First-principles data

At the r2SCAN meta-GGA level, an O atom (bonded to 1 In, 1 Ga and 1 Zn; 2.64 Å from the defect) at an O vacancy holding one H (charge -1; as H on metal; the missing O was bonded to 2 In, 1 Ga and 1 Zn; nearest metals Zn at 1.8 Å, Ga at 1.9 Å, In at 2.0 Å, In at 2.6 Å and In at 3.8 Å) in InGaZnO4 in a low-density amorphous state at 5.24 g/cm³ (remark: such values missed their lab check; a learned potential made the glass; it may ionize in a larger cell; metals trap two of the electrons, and in HSE06 such forms are almost never as stable as charge +1) shows a quadrupole coupling C_Q of ¹⁷O of 5.35 MHz and a field-gradient asymmetry η of 0.28.